amorphous multicomponent oxide with In, Ga and Zn cations in a mole ratio of 10:1:1, O atom (bonded to 3 In at 2.07 to 2.15 Å), defect-free quenched configuration #5 / r²SCAN with semicore states (remark: such values missed their lab check; a learned potential made the glass) / quadrupole coupling C_Q of ¹⁷O: 5.00 MHz
lanthanum-doped ZrO2 in the polar Pca2_1 phase, La on 6.25% of cation sites with compensating V_O on 1.56% of O sites, epitaxial constraint: polar phase (111), biaxial strain -1%, orientation of lowest energy for this phase, 1 SQS, Zr30La2O63 / r²SCAN (remark: not checked against measurements) / shortest edge of the pseudocubic cell: 5.082 Å / middle edge of the pseudocubic cell: 5.136 Å / longest edge of the pseudocubic cell: 5.291 Å
(101) surface of α-cristobalite SiO2 with 4.9 Q³ silanols per nm², reaction O-H* + AlH3(NMe3) → O-AlH2(NMe3)* + H2 (first ligand exchange), 1.63 nm² supercell / HSE06-D3(BJ)//r²SCAN+rVV10 / calculated gap of the thin slab with its surface states (before the step): 7.75 eV / highest occupied level of the slab (before the step, relative to vacuum): -9.19 eV / lowest unoccupied level of the slab (before the step, relative to vacuum): -1.44 eV / calculated gap of the thin slab with its surface states (after the step, with any gaseous product gone): 6.71 eV / highest occupied level of the slab (after the step, with any gaseous product gone, relative to vacuum): -7.56 eV / lowest unoccupied level of the slab (after the step, with any gaseous product gone, relative to vacuum): -0.85 eV
baddeleyite (zirconia), platinum substituting for zirconium, charge +1, spin 1/2, about C1 symmetry, nucleus: Zr with 7 O at 2.04 to 2.34 Å, 2.34 Å from the atom with the most spin / PBEsol on HSE06 geometries / net spin on the atom (in its Voronoi cell): -0.005 electrons